Calculations on Al1 Mo1 Ta1 W1 in F4̄3m with PBE yield a density of states within about 0.2 eV of the Fermi level of 1.090 states/eV per atom, a mean Fermi velocity of 3.439 10⁵ m/s, a shear modulus (Hill average) of 34.18 GPa, a Young's modulus (Hill average) of 97.30 GPa, an elastic constant C11 of 216.6 GPa and an elastic constant C12 of 209.9 GPa.
With PBE, we obtain for C1 N1 Ti2 in R3̄m a density of states within about 0.2 eV of the Fermi level of 0.340 states/eV per atom and a mean Fermi velocity of 5.853 10⁵ m/s.
Calculations on Al5 Cu1 Ir1 in Cm with r²SCAN yield a density of states within about 0.2 eV of the Fermi level of 0.289 states/eV per atom.
Calculations on TaW2MoN4 in P-3m1 with optB88-vdW yield a density of states within about 0.2 eV of the Fermi level of 0.430 states/eV per atom.